Calculated properties

Task: estimate the r²SCAN, from the optical spectrum result for KPt₂P₂ in I4/mmm, #139.
Answer: plasma energy of the free electrons 5.37 eV

Task: estimate the PBEsol, from the optical spectrum result for PdAsS in P213 (wavelength: 633, thickness: 10).
Answer: plasma energy of the free electrons 3.14 eV